| compound | symmetry | theory | result |
|---|---|---|---|
| La2ZnTi2O8 | P-4m2 | r²SCAN | quadrupole coupling size (Zn) 22.9 MHz; highest NQR line (Zn) 6.86 MHz; field gradient Vzz (Ti) 3.53 ×10²¹ V/m²; field gradient's asymmetry (Ti) 0.04; quadrupole coupling size (Ti) 21.1 MHz; highest NQR line (Ti) 4.51 MHz |
| ScPt2Ga | No. 194 | r²SCAN | quadrupole coupling size (Ga) 37.6 MHz; highest NQR line (Ga) 18.8 MHz |
| RbK2IBr4 | No. 15 | r²SCAN+rVV10 | quadrupole coupling size (I) 2976 MHz; highest NQR line (I) 893 MHz |
| MnSc2TiO6 | No. 14 | r²SCAN+U | quadrupole coupling size (Sc) 27.1 MHz; highest NQR line (Sc) 5.26 MHz; field gradient Vzz (Ti) -3.57 ×10²¹ V/m²; field gradient's asymmetry (Ti) 0.59; quadrupole coupling size (Ti) 21.3 MHz; highest NQR line (Ti) 4.40 MHz |